First-principles data

1. In₂ScN₃ [P3̄m1, No. 164], -1% (0001) biaxial strain: r2SCAN average volume per atom 12.1 Å^3/atom
2. MnSiO3 [R-3]: HISS calculated E_gap 6.59 eV
3. Cu5Al [F-43m]: r2SCAN average volume per atom 12.5 Å^3/atom
4. RuY₂Ca [P4/mmm, No. 123]: PBEsol (remark: doubtful) average Fermi velocity 2.596 10⁵ m/s